First-principles data

crystal	system	theory	remark	formation energy at the most stable site (charge +1) [eV]	formation energy at the most stable site (charge -1, counting only the hydride at -1) [eV]
interstitial hydrogen in low-density amorphous InGaZnO<sub>4</sub> (5.24 g/cm³)	structure 7, 168 atoms per cell, E<sub>F</sub> = E<sub>C</sub>, μ = ½E(H<sub>2</sub>)	HISS	a learned potential made the glass; not checked against measurements	-0.34	0.01